Simulation summary

C at an interstitial site in α-Ge (at the measured lattice, charge +1, spin 1/2, about C2v symmetry, nucleus: Ge with 4 Ge at 2.43 to 2.45 Å, 7.04 Å from the atom with the most spin, mean of 4 alike) was studied in HSE06 (remark: the isotropic part lacks core polarization), where its ⁷³Ge A-tensor principal component with the smallest absolute value equals -1.03 MHz, its principal HFCC A(⁷³Ge), intermediate in magnitude equals -1.06 MHz and its principal ⁷³Ge HFCC of greatest magnitude equals -1.52 MHz.
Within HSE06, Fe on the Ge site in rutile GeO2 (charge -1, spin 5/2, about D2h symmetry, nucleus: Ge with 6 O at 1.84 to 1.93 Å, 2.87 Å from the atom with the most spin, mean of 2 alike) (remark: the isotropic part lacks core polarization) is found to have a ⁷³Ge A-tensor principal component with the smallest absolute value of -0.60 MHz, a principal HFCC A(⁷³Ge), intermediate in magnitude of -0.67 MHz and a principal ⁷³Ge HFCC of greatest magnitude of -0.99 MHz.